Simulation summary

With RPBE, we obtain for a (10-10)-oriented PtRhSb2 surface in P-3m1 a RPBE adsorption energy of H of -0.05 eV, a RPBE adsorption energy of S of -0.01 eV and a ΔE_H* − ΔE_S* (RPBE) of -0.04 eV.

With RPBE, we obtain for a (001)-oriented Cu6Fe7Si3 surface in P4/mmm a RPBE adsorption energy of H of -0.21 eV, an E_ads of CH3 (RPBE) of 0.34 eV and a ΔE(*H) − ΔE(*CH3) (GGA-RPBE) of -0.55 eV.

Calculations on the (001) surface of SrLaPTe in P4/nmm with RPBE (remark: relaxed again to a volume 10% larger than its try's) yield a RPBE adsorption energy of H of 1.79 eV.

Calculations on the (10-14) surface of Th2CN in R-3m with RPBE yield a RPBE adsorption energy of H of -0.46 eV.

Calculations on the (112) surface of NbMoPt6 in P4/mmm (slab: large) with RPBE yield a RPBE adsorption energy of H of -0.26 eV, a RPBE adsorption energy of S of -1.80 eV and a ΔE_H* − ΔE_S* (RPBE) of 1.55 eV.

Calculations on the (100) surface of antifluorite Mg2Sn in Fm-3m with RPBE yield a RPBE adsorption energy of H of 0.48 eV, a RPBE adsorption energy of S of -1.26 eV and a ΔE_H* − ΔE_S* (RPBE) of 1.73 eV.

Calculations on a (102)-oriented AlMn3C surface in Pnma with RPBE yield a RPBE adsorption energy of H of -0.84 eV.

With RPBE, we obtain for a (001)-oriented KSi8As3 surface in P2_1/m a RPBE adsorption energy of H of 0.58 eV.